First-principles data

rev-vdW-DF2 run on uncovered (110) face of molybdenum, band of the C-C stretch of CH bonded to two C and Mo (mixed with the bend of CH bonded to two C and two Mo; C-C stretch of CH bonded to two C and two Mo; the 2nd highest in wavenumber of 3 such; one mode per cell) at the reacting site after the step C5H5* → C5H4* + H* (earlier: Cp is adsorbed alone), simulation cell of 1.1 nm² (remark: the product may have lower forms) finished: mean length of the stretching bonds = 1.439 Å
transition-state theory with Eckart tunneling on ωB97M-V//ωB97X-D3(BJ) run on the gas-phase abstraction Cu(Me-amd) + Cl → Cu(CH3NC(CH2)NCH3) + HCl, Me-amd: N,N'-dimethylacetamidinate (remark: not checked against measurements; the pair may be trapped as a complex) finished: log10 of the rate constant in cm³ molecule⁻¹ s⁻¹ (100 °C, high-pressure limit) = -10.6, log10 of the rate constant in cm³ molecule⁻¹ s⁻¹ (200 °C, high-pressure limit) = -10.8, log10 of the rate constant in cm³ molecule⁻¹ s⁻¹ (300 °C, high-pressure limit) = -10.9, log10 of the rate constant in cm³ molecule⁻¹ s⁻¹ (400 °C, high-pressure limit) = -11.0
DD-RSH-CAM run on GaSb, substitutional bismuth on the gallium site (Bi(Ga)) (remark: an unsure finite-size correction; spin-orbit coupling matters here, and is left out; a charge may not be stable) finished: transition level above valence band (+2/+1) = 0.08 eV, transition level below conduction band (+2/+1) = 0.93 eV
DFT (r2SCAN) run on P substituting for Sc at the Al3Sc(111)/Ta-terminated WC-type TaN(0001) coincidence interface, solute at an Sc site, 3.0 Å from the interface plane, 0.87 nm² of interface per solute atom, matching 1:4 surface unit cells, rotated 0°, TaN at -1.6% and -1.6% strain (remark: not checked against measurements; an idealized interface, with no sites tried inside the TaN; the solute relaxes over 1 Å off that site) finished: segregation energy from a substitutional site in bulk Al3Sc (negative if bound) = -0.21 eV
r2SCAN+rVV10 on r2SCAN geometries run on amorphous SiO2 bearing OH, reconstructed and then loaded with 0.7 HF per square nanometre, recoil ejection of SiF(OH) from the surface, outward momentum normal to the surface imparted to the entire SiF(OH) moiety, attached via 2 Si–O bonds with its Si lying 2.58 Å beneath the topmost atom, 1.45 nm² simulation cell, 0 K (remark: not checked against measurements; a learned potential made the glass) finished: frozen-atom removal energy (to take neutral SiF(OH) far away with every atom frozen) = 11.21 eV
hybrid DFT (HSE06) run on ferroelectric orthorhombic HfO2, substitutional titanium on the hafnium site (Ti(Hf)), charge -2, spin 1, about C1 symmetry, nucleus: O with 2 Hf at 2.03 to 2.04 Å and 1 Ti at 2.15 Å, 2.15 Å from the atom with the most spin (remark: the electron may be partly the host's own) finished: principal ¹⁷O hyperfine value (smallest in size) = 3.11 MHz, principal ¹⁷O hyperfine value (middle in size) = 3.58 MHz, principal ¹⁷O hyperfine value (largest in size) = 4.21 MHz, core-polarization part of the isotropic ¹⁷O hyperfine coupling = -0.14 MHz
DFT (r2SCAN) run on amorphous mixed oxide of indium, gallium and zinc in the atomic proportions 10:1:1, O atom (bonded to 2 In and 1 Ga; 3.16 Å from the defect) at an O vacancy (charge 0; the missing O was bonded to 3 In and 1 Ga; nearest metals Ga at 1.5 Å, In at 2.2 Å, In at 2.2 Å, In at 2.8 Å and In at 3.6 Å) (remark: not checked against measurements; a learned potential made the glass; the structure isn't a minimum in HSE06; includes a lasting rearrangement of the glass; with the core hole its sign may differ) finished: initial-state O 1s binding-energy shift (relative to its element's mean in the defect-free film) = -0.28 eV, initial-state O 1s binding-energy shift (relative to the same atom without the defect) = -0.10 eV
hybrid DFT (HSE06) run on α-Al2O3 (R-3c), Hf on Al's site next to Si on Al's site, charge -1, spin 1/2, about C3 symmetry, nucleus: Al with 6 O at 1.78 to 1.99 Å, 3.0 Å from the atom with the most spin, mean of 3 alike (remark: this charge is never the stable one) finished: quadrupole coupling eQVzz/h of ²⁷Al = -5.57 MHz, field-gradient asymmetry η = 0.50, net spin on the atom (in its Voronoi cell) = 0.003 electrons, net s spin on the atom (in its PAW sphere) = 0.001 electrons, net p spin on the atom (in its PAW sphere) = 0.001 electrons